Simulation summary

Si3Ge (P-4m2) with As on 12.5% of the Ge sites (1.5×10²¹ cm⁻³) (ordered alloy, periodic array of neutral dopants, at the undoped r2SCAN lattice, no spin-orbit coupling) was studied in LAK on r2SCAN geometries (remark: not checked against measurements), where its energy of the conduction valley at 0.33 of the way from Γ to Z relative to the band edge (undoped host) equals 0.156 eV and its change on doping in the energy of the conduction valley at 0.33 of the way from Γ to Z relative to the band edge equals 0.100 eV.
aluminum-doped Si3Ge (P-4m2) containing 2.5×10²⁰ cm⁻³ of substitutional Al_Si (0.694% of that sublattice) (ordered alloy, periodic array of neutral dopants, site beside 2 Si and 2 Ge, at the undoped r2SCAN lattice, site symmetry mm2, no spin-orbit coupling) was studied in LAK on r2SCAN geometries (remark: not checked against measurements; another form is close in energy, and other methods may prefer it), where its energy of the conduction valley at 0.33 of the way from Γ to Z relative to the band edge (undoped host) equals 0.156 eV and its change on doping in the energy of the conduction valley at 0.33 of the way from Γ to Z relative to the band edge equals -0.003 eV.